Simulation summary

With r²SCAN with HSE06 band edges, we obtain for magnesium on the aluminum site (MgAl) in triclinic Ba8Al10O5(BO3)12 (space group P-1, no. 2) (Wyckoff position 2i (0.4, 0.37, 0.19)) (remark: further charges may be stable) a zero-phonon line for electron capture in charge state 0 of 4.44 eV, a relaxation energy for electron capture in charge state 0 of 1.67 eV, a mean phonon energy Eph for capture of an electron by the 0 charge state of 82 meV, a lower bound on the electron–phonon coupling strength (Huang–Rhys S) for electron capture at defect charge 0 of 20.2, a classical ΔEb for nonradiative electron capture at charge 0 of 1.15 eV and a photoluminescence peak energy for radiative recombination of a conduction-band electron with the defect in charge state 0 of 2.77 eV.